Simulation summary

When the reaction O-H* + ZrCp(NMe2)3 → O-Zr(C5H5)(NMe2)2* + HNMe2 (first ligand exchange) on hydroxylated monoclinic HfO₂(1̄11) with 2.3×10¹⁴ cm⁻² terminal and 2.3×10¹⁴ cm⁻² bridging OH groups (surface supercell of 1.31 nm²) is calculated with r2SCAN+rVV10, the formed Zr-O bond length in the final state (FS) is 2.09 Å.